[r2SCAN+rVV10//rev-vdW-DF2] the reaction Al(N(CH3)2)* → Al* + N(CH3)2* on Al/Co-terminated CoAl(110) (remark: the same calculation in rev-vdW-DF2 missed its lab check; the slab's lower magnetic state isn't used): barrier height from the adsorbed reactant to the transition state = 1.23 eV
[LAK on r2SCAN geometries] amorphous In-Zn-O with In:Zn = 1:1, O atom (bonded to 1 In and 3 Zn; 3.10 Å from the defect) at an O vacancy (charge 0; the missing O was bonded to 2 In and 2 Zn; nearest metals Zn at 1.6 Å, In at 2.0 Å, Zn at 2.1 Å, In at 2.3 Å and Zn at 3.4 Å) (remark: such values missed their lab check; a learned potential made the glass; it may ionize in a larger cell): ¹⁷O NMR quadrupolar coupling parameter C_Q = 1.43 MHz